{"compound": "SrPdTe", "space_group": "I41md", "system": "(110) surface plane, film 9.4 angstroms in thickness", "method": "HSE06", "calculated bandgap [eV]": 1.10}